DFT results

1. PtIrSi (#216), (110)-oriented surface, 9.9 Å thick layer: HISS+SOC D(E) averaged from about 0.2 eV below to about 0.2 eV above EF 0.282 states/eV per atom
2. Cu4Pd (#12), (010)-oriented surface, 5.5 Å thick layer: HSE (remark: doubtful) D(E) averaged from about 0.2 eV below to about 0.2 eV above EF 0.342 states/eV per atom
3. Pd4AgSn, (100) film, about 8 Å thick (on the ordered crystal's own axes), with Ni for the outermost Pd: r²SCAN D(E) averaged from about 0.2 eV below to about 0.2 eV above EF 0.654 states/eV per atom, spin polarisation near the Fermi level -40.02 %, maximum spin magnetic moment on a single atom 0.694 μB
4. PtIrZr2Si2 (#31), (100)-oriented surface, 3.9 Å thick layer: r²SCAN (remark: doubtful: the average over energy may be far from the value at the Fermi level itself, and can even change the other way) D(E) averaged from about 0.2 eV below to about 0.2 eV above EF 0.784 states/eV per atom
5. Mg2Rh6C (Fm-3m), (111) surface, 4.5 Å film: vdW-DF2 D(E) averaged from about 0.2 eV below to about 0.2 eV above EF 1.249 states/eV per atom
6. NiRhCaSi2 (#119), (100)-oriented surface, 5.9 Å thick layer: r2SCAN+rVV10 D(E) averaged from about 0.2 eV below to about 0.2 eV above EF 0.490 states/eV per atom
7. Cu2V (#191): r2SCAN+rVV10 D(E) averaged from about 0.2 eV below to about 0.2 eV above EF 0.362 states/eV per atom, ⟨vF⟩ 3.968 10⁵ m/s
8. Ga2AuPd2 (#127), (100)-oriented surface, 7.1 Å thick layer: GGA-PBEsol (remark: doubtful) D(E) averaged from about 0.2 eV below to about 0.2 eV above EF 0.487 states/eV per atom
9. Co2PtNi2 (R-3m), (10-11) surface, 4.4 Å film: GGA-PBEsol D(E) averaged from about 0.2 eV below to about 0.2 eV above EF 1.514 states/eV per atom, spin polarisation near the Fermi level -73.34 %, maximum spin magnetic moment on a single atom 1.946 μB
10. BiSnAg (#166), (10-11)-oriented surface, 11.5 Å thick layer: GGA-PBEsol D(E) averaged from about 0.2 eV below to about 0.2 eV above EF 0.405 states/eV per atom
11. CuNiZr2 (#11): vdW-DF3-opt1 D(E) averaged from about 0.2 eV below to about 0.2 eV above EF 0.866 states/eV per atom
12. Pt3Fe2Mo (#123), (101)-oriented surface, 10.5 Å thick layer: r²SCAN D(E) averaged from about 0.2 eV below to about 0.2 eV above EF 0.700 states/eV per atom, spin polarisation near the Fermi level -36.25 %, maximum spin magnetic moment on a single atom 3.353 μB
13. MgHfZrAg, (110) film, about 9 Å thick, with Li for the outermost Ag: HSE D(E) averaged from about 0.2 eV below to about 0.2 eV above EF 0.782 states/eV per atom
14. Ba3Pd3Cu, (001) film, about 15 Å thick (on the ordered crystal's own axes), with Pt for the outermost Pd: optB88-vdW D(E) averaged from about 0.2 eV below to about 0.2 eV above EF 0.299 states/eV per atom
15. SnCuAg2Te4 (#121), (100)-oriented surface, 9.2 Å thick layer: HSE D(E) averaged from about 0.2 eV below to about 0.2 eV above EF 0.306 states/eV per atom
16. AgFeSc2 (#123), (110)-oriented surface, 8.8 Å thick layer: rMS-RPBEl (remark: doubtful) D(E) averaged from about 0.2 eV below to about 0.2 eV above EF 0.877 states/eV per atom